- bare Ge(100) in the p(2×2) buckled-dimer reconstruction, S atom (bonded to 2 C) of intact adsorbed thiophene, 0.78 nm⁻² coverage: r2SCAN ΔSCF on r2SCAN+rVV10 geometries (remark: not checked against measurements) initial-state part of the S 2p3/2 shift (relative to S bonded to 2 C in gaseous thiophene) 0.08 eV